Simulation summary

formula  space group  method  result
Sn₂Ge₂S₃Se  Cm, monoclinic  GGA-PBEsol  arithmetic mean of the Voigt and Reuss shear moduli 26.48 GPa; Hill-averaged Young's modulus 66.68 GPa; Poisson's ratio (Voigt–Reuss–Hill average) 0.259; polycrystalline longitudinal sound velocity 3.964 km s⁻¹; aggregate shear-wave velocity V_S 2.260 km s⁻¹; elastic-constant Debye temperature T_D 265.6 K
Cd₂GeSiBi₄  I-4, tetragonal  PET-MAD-S 1.6 (machine-learned potential)  arithmetic mean of the Voigt and Reuss shear moduli 16.88 GPa; Hill-averaged Young's modulus 44.47 GPa; elastic stiffness coefficient c11 55.74 GPa; elastic stiffness coefficient c12 34.53 GPa; elastic stiffness coefficient c13 32.59 GPa; elastic stiffness coefficient c33 54.90 GPa
InScSe₂  P6₃/mmc, hexagonal  GGA-PBEsol  arithmetic mean of the Voigt and Reuss shear moduli 28.73 GPa; Hill-averaged Young's modulus 71.53 GPa; elastic stiffness coefficient c11 79.37 GPa; elastic stiffness coefficient c12 25.67 GPa; elastic stiffness coefficient c13 28.68 GPa; elastic stiffness coefficient c33 98.86 GPa
half-Heusler SnPtTi  -  GGA-PBEsol  arithmetic mean of the Voigt and Reuss shear moduli 61.00 GPa; Hill-averaged Young's modulus 161.4 GPa; elastic stiffness coefficient c11 218.0 GPa; elastic stiffness coefficient c12 119.2 GPa; elastic stiffness coefficient c44 70.22 GPa; Poisson's ratio (Voigt–Reuss–Hill average) 0.323